DFT results

## the gas-phase ion-pair formation e⁻ + Ni(CO)2(CNMe) → Ni(CO)(CNMe)⁻ + CO⁺ + e⁻, CNMe: methyl isocyanide
B2GP-PLYP-D3(BJ)//ωB97X-D3(BJ) results
remark: not checked against measurements; the double hybrid and the other functionals disagree; spin-contaminated
thermochemical threshold energy at 0 K: 15.97 eV

## the gas-phase dissociative electron attachment e⁻ + WCl(NH2) → WCl⁻ + NH2
r2SCAN-D4//ωB97X-D3(BJ) results
remark: not checked against measurements; a ground state's spin is unsure
thermochemical threshold energy at 0 K: 2.80 eV

## gas-phase ion-pair formation e⁻ + Hf(NMe2)(OEt) → Hf(NMe2)⁺ + OEt⁻ + e⁻
r2SCAN-D4//ωB97X-D3(BJ) results
remark: not checked against measurements
thermochemical threshold energy at 0 K: 9.24 eV

## gas-phase dissociative ionization e⁻ + ZnMe2(py) → ZnMe2⁺ + pyridine + 2 e⁻, py: pyridine
B2GP-PLYP-D3(BJ)//ωB97X-D3(BJ) results
remark: not checked against measurements
thermochemical threshold energy at 0 K: 9.31 eV

## gas-phase dissociative ionization e⁻ + Si(nPr)(OMe)3 → Si(OMe)3 + nPr⁺ (rearranged) + 2 e⁻
PBE0-D3(BJ)//ωB97X-D3(BJ) results
remark: not checked against measurements
thermochemical threshold energy at 0 K: 11.02 eV

## gas-phase dissociative ionization e⁻ + tBuF → CH3CF(CH2)CH3 + H⁺ + 2 e⁻, parent molecule: tert-butyl fluoride
PBE0-D3(BJ)//ωB97X-D3(BJ) results
thermochemical threshold energy at 0 K: 17.87 eV

## gas-phase dissociative ionization e⁻ + SiH(NsBu2) → Si(NsBu2) + H⁺ + 2 e⁻
PBE0-D3(BJ)//ωB97X-D3(BJ) results
remark: not checked against measurements
thermochemical threshold energy at 0 K: 16.71 eV

## the gas-phase dissociative electron attachment e⁻ + TaCl2(OMe) → TaCl(OMe)⁻ + Cl
r2SCAN-D4//ωB97X-D3(BJ) results
remark: not checked against measurements; a ground state's spin is unsure
thermochemical threshold energy at 0 K: 4.19 eV